Calculated properties

With r2SCAN+rVV10, we obtain for I1 Nb1 [P63/m, No. 176] a ΔEf of -0.40 eV per atom.
With r2SCAN+U, we obtain for Ni2CrOsO6 [R3] a theoretical density of 7.51 g cm⁻³ and an E_hull (compound itself excluded from the hull) of 38 meV per atom.
With r2SCAN+rVV10, we obtain for Cl1 Pd1 Se1 [C2/m, No. 12] an average volume per atom of 23.0 A^3/atom.
Calculations on Cl9 Cu2 K1 Mo2 [P1, No. 1] with r²SCAN yield a magnetization M of 0.00 μ_B/atom.
Calculations on Ca1 O3 Pd1 [R-3, No. 148] with HSE yield a computed Eg^dir of 3.09 eV.
Calculations on Be2 Re2 Si1 [I4/mmm, No. 139] with r²SCAN yield a computed bandgap energy of 0.00 eV.
With GGA-PBE, we obtain for Ca2 Cd1 P2 [Cmc21, No. 36] a ΔEf of -0.94 eV per atom.
Calculations on Li1 Mg1 O4 Ta1 [Cmcm, No. 63] with HSE yield an average volume per atom of 11.6 A^3/atom.
With r²SCAN, we obtain for W6FeP2 [P-4m2] a ΔEf of -0.13 eV per atom.
With r²SCAN, we obtain for Mg2GeTeBr4 [P-3m1] an average volume per atom of 28.9 A^3/atom.
Calculations on Cs1 F6 P1 [R-3m, No. 166] with r²SCAN yield an electronic contribution to the dielectric constant of 1.94.
With r2SCAN+rVV10, we obtain for Li2Ba2OTe2 [I4/mmm] a computed bandgap energy of 1.85 eV.
With PBE force theorem, Monte Carlo, we obtain for CrF2 [I4/mcm] (transition: Néel) a T_N (magnetic force theorem) of 509 K. When CrF2 (distorted rutile, P21/c) is measured, the Néel temperature is 53 K (neutron diffraction).
Calculations on tetragonal Mn2B [I4/mcm] with r²SCAN yield a maximum atomic magnetic moment μ_max of 2.62 μB, a saturation magnetic polarisation Js of 0.03 T, an absolute value of the spin polarization at EF of 39 % and an energy of the lowest non-ferromagnetic order relative to the ferromagnetic state of -277 meV per magnetic atom.
With G0W0@r2SCAN, we obtain for S1 Te3 Zn4 [P-43m, No. 215] (start: r²SCAN) a minimum over k of Ec(k) − Ev(k) in r2SCAN-based G0W0 of 2.35 eV and an energy of the minimum direct gap above Eg in r²SCAN-based G₀W₀ of 0.00 eV.
Calculations on O8 Sr2 Ti3 [C2/m, No. 12] with an optimally tuned hybrid (PBE-based, with a spin-orbit correction) yield a computed band gap indirectness (E_dir − Eg) from the optimally tuned hybrid of 0.16 eV.